Calculated properties

Q: What does PBEsol+D3 give for corundum-type indium oxide (remark: doubtful: it includes the strain energy of another functional's geometry)?
A: The formation enthalpy is -1.71 eV/atom.
When it is measured, the formation enthalpy is -925.92 kJ/mol (α, 298 K).

Q: What does BLYP give for Ti$_{2}$PtSiGe (Pmc2$_{1}$, No. 26) (remark: doubtful: it includes the strain energy of another functional's geometry)?
A: The formation enthalpy is -0.58 eV/atom.

Q: What does BEEF-vdW give for Pr$_{2}$BiO$_{2}$ (I4/mmm, No. 139) (remark: doubtful: it includes the strain energy of another functional's geometry)?
A: The formation enthalpy is -2.62 eV/atom.

Task: estimate the HSE06 result for Ba$_{2}$Pt$_{3}$Zn$_{6}$ (P$\bar{6}$2m, No. 189) (remark: doubtful: it includes the strain energy of another functional's geometry).
Answer: formation enthalpy -0.51 eV/atom

Q: What does HSE06 give for Cr$_{2}$Al$_{3}$ (P4$_{1}$32, No. 213) (remark: doubtful: it includes the strain energy of another functional's geometry)?
A: The formation enthalpy is 0.30 eV/atom.
In the lab, Cr0.4Al0.6 (alloy) shows a formation enthalpy of -3.6 kcal/mol.

Q: What does HSE06 give for Zr$_{4}$NbC$_{5}$ (R$\bar{3}$m, No. 166) (remark: doubtful: it includes the strain energy of another functional's geometry)?
A: The formation enthalpy is -0.96 eV/atom.

Task: estimate the LDA result for Au$_{3}$In$_{5}$Sb (Imm2, No. 44) (remark: doubtful: it includes the strain energy of another functional's geometry).
Answer: formation enthalpy -0.14 eV/atom

Task: estimate the r2SCAN+D3(BJ) result for a 2D form of TaNbAgS$_{4}$ (P3m1, No. 156) (1 layer).
Answer: formation enthalpy -1.07 eV/atom

Q: What does MACE-MPA-0 (machine-learned potential) give for In$_{2}$Al$_{2}$AsSb$_{3}$ (P3m1, No. 156)?
A: The formation enthalpy is -0.17 eV/atom.

Task: estimate the PBEsol result for Zr$_{4}$TaN$_{4}$ (I4/m, No. 87).
Answer: formation enthalpy -1.68 eV/atom

Q: What does LDA give for ZrCoC (P-62m) (remark: doubtful: it includes the strain energy of another functional's geometry)?
A: The formation enthalpy is -0.44 eV/atom.

Q: What does SevenNet-l3i5 (machine-learned potential) give for RuNi2Cu (P-6m2)?
A: The formation enthalpy is 0.08 eV/atom.

Q: What does LAK give for Mg$_{4}$PbSe$_{5}$ (Imm2, No. 44) (remark: doubtful: it includes the strain energy of another functional's geometry)?
A: The formation enthalpy is -1.22 eV/atom.

Task: estimate the r2SCAN+D3(BJ) result for a 2D form of ZrSnS$_{3}$Se (Cm, No. 8) (1 layer).
Answer: formation enthalpy -1.05 eV/atom

Task: estimate the LAK result for BaSrMg$_{5}$Ag$_{5}$ (Pmmm, No. 47) (remark: doubtful: it includes the strain energy of another functional's geometry).
Answer: formation enthalpy -0.13 eV/atom

Task: estimate the PBEsol result for GaGe$_{3}$C$_{3}$N (Pm, No. 6).
Answer: formation enthalpy 0.16 eV/atom